Computed values

HSE06 predicts that ZrPt₃Se₅Te₃ (No. 156) has a computed electronic band gap of 0.00 eV.

MACE-MPA-0 (machine-learned potential) predicts that TlAsP₂Se₆ (No. 4) has a mean atomic volume of 30.5 Å³/atom.

LDA gives CsSrBi (No. 129) a mean atomic volume of 45.9 Å³/atom.

PBEsol+DMFT gives IrNi₆Cu₅ (No. 71) a largest paramagnetic-state d-shell local moment at long times of 0.239 μB, a highest instantaneous on-site magnetic moment of the d electrons of 1.017 μB and a QP mass enhancement of 1.728.

GLLB-SC predicts that SrCdGeSe₄ (No. 40) has an electron effective mass of 0.48 mₑ.

PBEsol predicts that W₂V₂CN₃ (No. 65) has a ΔEf of -0.48 eV atom⁻¹.

TASK predicts that ordered Mg₀.₂₅Zn₀.₇₅Te (No. 215) has a directionally averaged hole effective mass (harmonic mean) of 0.322 mₑ.

HSE06 gives Nb₂V₃Mo (No. 166) a mean atomic volume of 15.4 Å³/atom.

HSE06 predicts that 3R-silver indium oxide ((112̄0) plane strained biaxially by -2%) (remark: doubtful) has a directionally averaged hole effective mass (harmonic mean) of 0.806 mₑ.

HSE06 gives Ni₂Al₃ (No. 164) (at the lattice parameters of Rh₂Al₃) a computed electronic band gap of 0.00 eV.

HSE06 gives RuMo5Cu2 (P-6m2) (remark: doubtful: it includes the strain energy of another functional's geometry) a ΔEf of 0.51 eV atom⁻¹.

GW (G₀W₀@r2SCAN) predicts that CsAgCdSe₂ (No. 119) (at the lattice parameters of CsAgCdTe₂) has a computed minimum direct energy gap of 1.715 eV and a median optical transition energy of 5.974 eV.

B3LYP gives BeMgHgSe3 (Cm) a computed minimum direct energy gap of 2.494 eV.

HSEsol gives Nb₄PbC₂ (No. 166) a near-Fermi-level density of states (DOS, window half-width ≈ 0.2 eV) of 0.527 states/eV per atom.

MACE-MPA-0 (machine-learned potential) predicts that Cd₂Be₃S₅ (No. 119) has a mean atomic volume of 18.4 Å³/atom.

MACE-MPA-0 (machine-learned potential) predicts that LiIr₂NaO₆ (No. 146) (remark: without LO-TO splitting) has a highest Γ-point phonon frequency of 635 cm⁻¹.